Simulation summary

r2SCAN on HSE06 geometries gives Cl on O's site next to interstitial F in monoclinic ZrO2 (P21/c) (charge -1, spin 1/2, on the O site with 3 Zr at a mean 2.09 Å, about C1 symmetry, nucleus: Zr with 7 O at 2.04 to 2.35 Å and 1 Cl at 3.26 Å, 4.01 Å from the atom with the most spin) (remark: hardly checked against measurements for such a metal; much of the isotropic part may be the PAW potential's error; the isotropic part is numerically unsure by about 3 MHz; the orbital term is left out, and may be large; the isotropic part lacks core polarization; in a test radical the isotropic part was over 25% off the all-electron value) an a_iso(⁹¹Zr) of 3.65 MHz.